{"formula": "cubic As16In15Ru", "sg": "No. 217", "xc": "HSE06", "calculated electronic band gap [eV]": 0.00}
{"formula": "tetragonal Mo2Nb3Ta2", "sg": "No. 139", "xc": "r2SCAN", "K0 [GPa]": 207}
{"formula": "Y3Ni", "sg": "Pnma", "xc": "r2SCAN", "magnetization M [Bohr magnetons per atom]": 0.18}
{"formula": "Sr3MoO6", "sg": "R-3", "xc": "r²SCAN+U", "O vacancy formation energy E_vac at the surface [eV]": 3.32}